SiCl3OC(CH3)(CHC(CH3)(O)) adsorbed on Ni/Si-terminated NiSi(010) (axes b < a < c)
functional: optB88-vdW//rev-vdW-DF2
remark: the same calculation in rev-vdW-DF2 missed its lab check; a lower, chelated state may have been missed
adsorption energy (negative if bound): -2.48 eV
formation energy (against CH4(g), H2O(g), SiH4(g), HCl(g) and H2(g)): -0.20 eV

monoclinic HfO2 [P21/c], vacancy of Hf next to a vacancy of O, on the O site with 3 Hf neighbours at a mean 2.08 Å, net spin 1 μB at charge -1 and 0 μB at charge -2
functional: DD-r2SCAN
remark: one charge is never the lowest (negative U); such values missed their lab check
relaxation energy (charge -1, from the geometry of charge -2): 1.47 eV
Huang Rhys factor (charge -1, from the geometry of charge -2): 43
effective phonon energy (charge -1, along the -1/-2 configuration coordinate): 30 meV
relaxation energy (charge -2, from the geometry of charge -1): 1.72 eV
Huang Rhys factor (charge -2, from the geometry of charge -1): 47
effective phonon energy (charge -2, along the -1/-2 configuration coordinate): 33 meV

ordered In₀.₅Ga₀.₅As, indium recoil atom, ZB with CuAu ordering, 4 As nearest neighbours, 144-atom cell, 0 K, PKA direction [1 0.68 -0.52], 62° off the nearest-neighbour bond, straight-line miss distance 1.3 Å at the As atom 4.7 Å ahead
functional: r2SCAN molecular dynamics
farthest excursion of the struck atom (after a recoil of 6.91 eV): 2.78 Å
farthest excursion of the struck atom (after a recoil of 8.29 eV): 3.13 Å
farthest excursion of the struck atom (after a recoil of 9.95 eV): 3.77 Å
farthest excursion of the struck atom (after a recoil of 10.9 eV): 5.25 Å
farthest excursion of the struck atom (after a recoil of 11.9 eV): 5.30 Å

bromine-terminated silicon (100) in the 2×1 reconstruction (one Br at each end of every dimer), one impact of a neutral 25 eV Ne atom, normal incidence, impact parameter 0.93 Å to Br (2.1 Å above the top) and 0.70 Å to Si (at the top), slab at 0 K
functional: PBEsol on r2SCAN geometries
remark: not checked against measurements; one trajectory, not a mean
lasting energy change (of the relaxed slab and whatever left it, at rest, over the untouched slab and the free projectile): 5.06 eV

α-aluminium oxide, Ge replacing Al paired with F replacing O (Ge(Al)–F(O)), charge -1, spin 1/2, about C1 symmetry, nucleus: O with 3 Al at 1.79 to 1.88 Å, 2.65 Å from the atom with the most spin
functional: DFT-HSE06
remark: this charge is never the stable one
net p spin on the atom (in its PAW sphere): 0.021 electrons

a-InZnO (In:Zn = 1:2), Zn atom (with a share of the trapped electrons; neighbours O at 2.01, 2.04 and 2.04 Å; nearest metal Zn at 2.45 Å; 1.74 Å from the defect) at an O vacancy holding one H (charge -1; as H on metal; the missing O was bonded to 4 Zn; nearest metals Zn at 1.7 Å, Zn at 1.7 Å, Zn at 1.9 Å, Zn at 2.3 Å and Zn at 3.2 Å)
functional: HSE06 ΔSCF on r2SCAN geometries
remark: not checked against measurements; a learned potential made the glass; it may ionize in a larger cell; metals trap two of the electrons, and in HSE06 such forms are almost never as stable as charge +1; without the cell's charged background, about 0.2 eV higher per unit of positive charge
core-level Zn 2p binding-energy shift (relative to its element's mean in the defect-free film): -0.13 eV

amorphous SiO₂ with 4.1 × 10¹⁴ OH groups/cm², reaction O-H* + Zr(NMe2)4 → O-Zr(NMe2)3* + HNMe2 (first ligand exchange), slab area 1.45 nm² per cell
functional: rev-vdW-DF2//r2SCAN+rVV10
remark: r2SCAN+rVV10 missed its lab check on barriers; a higher saddle may lie on the way; a lower path may exist; one patch of a glass that a learned potential made; other bonds change too; the saddle covers only a later part of the step; the saddle covers only part of the step
reverse barrier (from the adsorbed products): 0.17 eV

Ta diffusion along the (11-23)[1-100] symmetric tilt grain boundary in hcp Ru
functional: DFT-PBEsol
remark: the same calculation in r2SCAN missed its lab check
migration barrier of the pair of substitutional Ta and a vacancy on Ru sites (along [1-100]): 1.97 eV
migration barrier of the pair of substitutional Ta and a vacancy on Ru sites (along [11-2-2]): 1.97 eV

atomic N adsorbed on Ir(111) precovered with 1.9 (Cp) per nm², 1.61 nm² cell
functional: optB88-vdW//rev-vdW-DF2
remark: the same calculation in rev-vdW-DF2 missed its lab check on clean surfaces; the layer has a lower arrangement that the search missed; the clean surface's cell may differ in width
change in adsorption energy from the clean surface (positive if weaker): 0.05 eV

pristine AlN(112̄0), reaction AlCl3(g) → AlCl2* + Cl* (dissociative adsorption; AlCl2 goes to the N atom and Cl to the Al atom) at two bonded surface atoms (bare Al and bare N), slab area 1.07 nm² per cell
functional: r2SCAN+rVV10
remark: not checked against measurements
adsorption energy before reaction (negative if bound): -3.87 eV
reaction energy (from the separated reactants to the product): -2.57 eV

surface reaction CH₃C(CH₂)NC(CH₂)NC(CH₃)CH₃* → CH₃C(CH₂)NC(CH₂)NC(CH₂)CH₃* + H* over η2-CuAl(001) (Al/Cu termination, b < c < a setting)
functional: harmonic transition-state theory on rev-vdW-DF2
remark: this method missed its lab check on barriers
log10 of the forward rate constant in s⁻¹ (200 °C): 3.9
log10 of the forward rate constant in s⁻¹ (300 °C): 5.6
log10 of the forward rate constant in s⁻¹ (400 °C): 6.8
log10 of the backward rate constant in s⁻¹ (300 °C, per site at unit coverages): 5.0

amorphous In-Zn oxide (In:Zn = 5:1), In atom (bonded to 5 O; 3.88 Å from the defect) at an O vacancy with one H 2.8 Å away (charge -1; as H on metal; the missing O was bonded to 2 In and 1 Zn; the metals nearest to the vacant site are In at 1.8 Å, Zn at 1.9 Å, In at 2.5 Å, Zn at 2.7 Å and In at 3.6 Å)
functional: DFT-r2SCAN
remark: not checked against measurements; a learned potential made the glass; it may ionize in a larger cell; metals trap two of the electrons, and in HSE06 such forms are almost never as stable as charge +1; without the cell's charged background, about 0.2 eV higher per unit of positive charge; with the core hole its sign may differ
initial-state In 1s binding-energy shift (relative to its element's mean in the defect-free film): 0.00 eV
initial-state In 1s binding-energy shift (relative to the same atom without the defect): 0.12 eV

zinc-blende indium monophosphide, P-on-In antisite defect paired with Mg replacing In (P(In)–Mg(In)), charge +1, Cs symmetry, local vibrational mode: the 10th highest of 12 found about its light atoms, in a phonon gap
functional: DFT-r2SCAN
remark: further local modes may be missing
share of the mode's kinetic energy (on the defect's Mg): 0.27
share of the mode's kinetic energy (on a P 2.23 Å from the defect's P): 0.10
share of the mode's kinetic energy (on a P 2.55 Å from the defect's Mg): 0.05
share of the mode's kinetic energy (on a P 2.50 Å from the defect's Mg, the higher in share of 2 such): 0.04
share of the mode's kinetic energy (on a nearby In, the highest in share of 3 such): 0.04
share of the mode's kinetic energy (on a nearby In, the 2nd highest in share of 3 such): 0.03

bilayer GaS (parallel, AbbA BccB stacking), vertical pressure Pz = 8 GPa, site labels in bottom-up order, uppercase anions
functional: rev-vdW-DF2 with spin-orbit coupling
remark: not checked against measurements
mean electrostatic potential at the upper layer's atoms minus the lower's: -42.9 mV

wz-GaN:Zn,Ti with 16.7% Zn and 16.7% Ti as percentages of all cation sites, (0001) film with εxx = εyy = +2% in the film plane, one Ga₃₂Zn₈Ti₈N₄₈ SQS supercell, all dipoles reversed together via the layered hexagonal structure
functional: DFT-r2SCAN
remark: not checked against measurements
switching barrier: 316.4 meV per formula unit
energy of the reversed state relative to the start, with the dopants left in place: -0.4 meV per formula unit
spontaneous polarization (half the charge switched along c): 122.0 μC/cm²

interstitial O atom close to the interface between SiO₂ and Si(001) (model no. 3), bonded to 2 Si (charge 0) or 2 Si (charge -2), 0.1 Å into Si from interface 1
functional: DFT-HSE06
remark: one site in one model; one charge is only metastable; its rebonding leaves an atom further out short of a bond; this method missed its lab check
transition level above valence band of Si (0/-1): 3.84 eV
transition level below conduction band of Si (0/-1): -2.71 eV
transition level above valence band of amorphous SiO2 (0/-1): 7.27 eV
transition level below conduction band of amorphous SiO2 (0/-1): 0.21 eV
transition level above valence band of Si (0/-2): 2.46 eV
transition level below conduction band of Si (0/-2): -1.33 eV